Computed values

Sn2GeSi (space group R3m) by r²SCAN -> ΔHf 0.13 eV/atom
CdMg4S2Se3 (space group I-4m2) by GGA-PBEsol -> ΔHf -1.15 eV/atom
AgNi8CuSn2 (space group P3m1) by r²SCAN+rVV10 -> ΔHf 0.07 eV/atom
In5GaAs2Sb4 (space group Pm) by r²SCAN -> ΔHf -0.05 eV/atom
InGaAl3O8 (space group Cm) by r²SCAN -> ΔHf -2.56 eV/atom
C7Br9N (space group Fdd2) by r²SCAN+D4 -> ΔHf 0.08 eV/atom
Nb2Mo3 (space group C2/m) by MACE-MPA-0 (machine-learned potential) -> ΔHf -0.07 eV/atom
Al6PAs2Sb3 (space group Cm) by rMS-RPBEl (remark: doubtful: it includes the strain energy of another functional's geometry) -> ΔHf -0.32 eV/atom
CoFe2Si (space group Fm-3m) by OFR2 -> ΔHf -0.19 eV/atom
ScSe5 (space group Cmcm) by r²SCAN+D3(BJ) -> ΔHf -0.70 eV/atom
Ca2Co2SiN (space group Immm) by MS1 (remark: doubtful: it includes the strain energy of another functional's geometry) -> ΔHf -0.47 eV/atom
Al3NAs2 (space group P-3m1) by GGA-PBEsol -> ΔHf -0.22 eV/atom
Sc4ZrAu (space group P4/mmm) by GGA-PBEsol -> ΔHf -0.24 eV/atom
Pd2Si3 (space group P-4c2) by PET-OMat-S (machine-learned potential) -> ΔHf -0.19 eV/atom
Sn2HfPbO6 (space group R3) by rev-vdW-DF2 -> ΔHf -1.91 eV/atom
RuIn3 (space group P42/mnm) by WC (remark: doubtful: it includes the strain energy of another functional's geometry) -> ΔHf -0.16 eV/atom
TiNbSi2As2 (space group P4mm) by r²SCAN -> ΔHf -0.67 eV/atom
HfZr2TiO8 (space group I4/mmm) by HSE (remark: doubtful: it includes the strain energy of another functional's geometry) -> ΔHf -3.42 eV/atom
MoPt5 (space group P-62m) by GGA-PBEsol -> ΔHf -0.18 eV/atom
La3RhPd2Ga3 (space group P-62m) by r²SCAN -> ΔHf -0.88 eV/atom
Fr2PdF6 (space group Fm-3m) by PET-MAD-S 1.6 (machine-learned potential) -> ΔHf -2.40 eV/atom
SrSi4O9 (space group C2) by HSE -> ΔHf -2.93 eV/atom
Sc2InAlN4 (space group P4mm) by r²SCAN -> ΔHf -1.33 eV/atom
NbPt2Ni (space group I4/mmm) by r²SCAN -> ΔHf -0.63 eV/atom
WP4 (space group C2/c) by LDA (remark: doubtful: it includes the strain energy of another functional's geometry) -> ΔHf -0.33 eV/atom
BeHgZn8Se6Te4 (space group C2) by PET-OMat-S (machine-learned potential) -> ΔHf -0.55 eV/atom
NaGaAs (space group C2/m) by TM (remark: doubtful: it includes the strain energy of another functional's geometry) -> ΔHf -0.38 eV/atom
Mn7Os (space group I4/mmm) by r²SCAN (remark: doubtful: it includes the strain energy of another functional's geometry) -> ΔHf 0.16 eV/atom
Sr2FeMoO6 (strontium iron molybdenum oxide) (space group P4/mmm) by GGA-PBEsol -> ΔHf -2.34 eV/atom
Hf4ZrSSe9 (space group Cm) by rev-vdW-DF2 -> ΔHf -1.39 eV/atom
Sn2VSe4Te2 (space group P3m1) by rev-vdW-DF2 -> ΔHf -0.17 eV/atom
La2Ni4Al3Si (space group P-4m2) by PET-OMat-S (machine-learned potential) -> ΔHf -0.58 eV/atom